## ordered In0.75Ga0.25As0.875Sb0.125 in Cm, no. 8, neutral antimony on the indium site (site 3 of 6), 48-atom supercell
LDA results
remark: doubtful
cell spin magnetic moment: 0.268 Bohr magnetons
maximum local spin moment: 0.041 Bohr magnetons

## Ge2SnTe4 in P-1, no. 2
PBEsol results
density of states N(E) averaged over approximately EF ± 0.4 eV: 0.399 states/eV per atom

## LaCrS3 in Pnma, (001) surface, 13.0 Å film
r2SCAN results
total magnetic moment per atom: 0.60 μB per atom

## RuI3 in R-3, sheet, 1 layer
LDA results
vacuum work function: 5.40 eV